Simulation summary

HSE06 run on As4 In5 Sb1 (I-4) finished: calculated energy band gap = 0.3 eV
r²SCAN run on In8 Pb1 Sn1 (C2/m), -1.6% equibiaxial strain in (010) finished: distance from tin to the furthest atom in its first coordination sphere = 3.761 Å